First-principles data

Task: estimate the r2SCAN result for CrGaPtO6 [P4_2nm] (300 K) (remark: metallic, and in good metals electrons carry most of the heat; the lattice part leaves out scattering by electrons, so may be too high).
Answer: lattice contribution to the thermal conductivity parallel to a 20 W/m-K, lattice thermal conductivity along the b axis 20 W/m-K and phonon thermal conductivity parallel to c 25 W/m-K

Task: estimate the r2SCAN result for Y4Zr3O12 [P-1] (at 600 K).
Answer: phonon thermal conductivity 3.4 W/m-K, lattice thermal conductivity without isotope scattering 3.4 W/m-K, lattice thermal conductivity at a grain size of 100 nm 2.8 W/m-K, phonon thermal diffusivity D_ph 1.2 mm²/s, C_V 2.92 MJ/(m³ K) and heat-capacity-weighted anharmonic phonon linewidth as a percentage of frequency 4.6